DFT results

## monoclinic SrZn₂F₆ (space group C2/m), +2.4% biaxial strain in the (001) plane
vdW-DF-cx results
mean atomic volume: 15.0 A^3/atom

## rhombohedral Cd₄N₂BrI (space group R3̄m)
PET-MAD-S 1.6 (machine-learned potential) results
wavenumber of the lowest-lying optical phonon at the Brillouin zone centre (negative if imaginary): -36.71 cm-1

## L21 TaNi₂Al, on the lattice of TaNi2Ga
PBEsol results
net magnetic moment μ: 0.00 Bohr magnetons per atom

## orthorhombic BeMgCd₂Te₂Se₂ (space group Cmm2)
PBEsol+D3 results
hole eff. mass (directional harmonic avg.): 0.270 m₀

## cubic Ru₄Cu₃NiP₄ (space group P4̄3m)
PBEsol+DMFT results
largest persistent d-electron local moment in the paramagnet: 0.064 Bohr magnetons
largest instantaneous d-shell magnetic moment: 1.460 Bohr magnetons
quasi-particle mass in units of the bare band mass: 1.125

## rock-salt BaO (space group Fm3̄m), +2.4% uniaxial strain along [001]
HSE06+BSE results
589 nm refractive index with excitonic contributions included: 2.153
experiment: unstrained BaO (Fm-3m): refractive index 1.98 (at 589.3 nm, 293 K)

## cubic CaLaPdAu (space group F4̄3m)
MACE-MPA-0 (machine-learned potential) results
heat of formation: -0.78 eV per atom

## SnCN2 (space group P63/mmc)
AM05 results
mean atomic volume: 16.6 A^3/atom